Calculated properties

Compound  Space group  Case  Functional  Remark  Uniaxial normal stress (compression negative) [GPa]
monoclinic PdSSe  #14  [001] axis strained uniaxially by -2%  rev-vdW-DF2  -  -1.999
RuIrNiCu  Pmm2  -0.5% uniaxial strain along [100]  DFT-PBE  doubtful  -1.798
orthorhombic ordered GeTe0.5Se0.5  #26  [100] axis strained uniaxially by -1.2%  rev-vdW-DF2  -  -0.514
Ru2Ni2CuAl5  P2/m  -1.2% uniaxial strain along [001]  DFT-PBEsol  doubtful  -2.465
tetragonal Co3PdPt2  #123  [110] axis strained uniaxially by -0.8%  SevenNet-l3i5 (machine-learned potential)  -  -0.927
monoclinic CdO8W2Zn  #3  [100] axis strained by +2.4%, remaining dimensions unchanged  DFT-PBEsol  -  4.620
rhombohedral Bi3Sn3Th2  #166  [0001] axis strained uniaxially by -3%  DFT-PBEsol  -  -3.030
monoclinic GaLiS2  #4  [100] axis strained by +3.6%, remaining dimensions unchanged  DFT-PBEsol  -  2.462
monoclinic ordered Hf0.5Ti0.5O2  #7  [010] axis strained uniaxially by +3.6%  DFT-PBE  doubtful  4.754
tetragonal ordered W0.75Mo0.25O3  #107  [110] axis strained by -2.4%, remaining dimensions unchanged  DFT-PBEsol  -  -8.261
orthorhombic CdPb3SeTe3  #47  [010] axis strained uniaxially by -2.4%  DFT-PBEsol  -  -3.293
BrCsI2Sn perovskite  #123  [100] axis strained uniaxially by -2%  DFT-PBEsol  -  -0.859
tetragonal AlIrRuTi  #99  [001] axis strained uniaxially by +3%  DFT-PBEsol  -  10.03
CdZn2O3  Cm  +3% uniaxial strain along [100], other dimensions held  DFT-PBEsol  -  4.851
trigonal C3PbSi3Sn  #156  [11-20] axis strained uniaxially by +1.5%  rev-vdW-DF2  -  2.903
orthorhombic K4O5Sb2  #38  [001] axis strained uniaxially by -2.4%  DFT-PBE  -  -0.882
hexagonal CoCu  #187  [11-20] axis strained uniaxially by +0.8%  DFT-PBEsol  doubtful  1.661
YbH2  Pnma  -2% uniaxial strain along [100]  DFT-PBEsol  doubtful  -1.206
NaCl-type SbSn  -  [111] axis strained uniaxially by +1%  DFT-PBE  doubtful  0.196
GeSiO4  I-4  +2% uniaxial strain along [001]  rigid-ion Morse (force field)  doubtful  1.307
monoclinic O2Zr  -  [001] axis strained by +2%, remaining dimensions unchanged  DFT-PBEsol  -  5.304
trigonal ordered CdS0.875Se0.125  #156  [1-100] axis strained by +4.5%, remaining dimensions unchanged  DFT (LDA)  -  3.966
orthorhombic ordered W0.5Mo0.5O3  #25  [100] axis strained by +3%, remaining dimensions unchanged  DFT-PBE  -  12.19
monoclinic Cu2In2SSe3  #5  [010] axis strained uniaxially by +0.8%  DFT-PBE  doubtful  0.401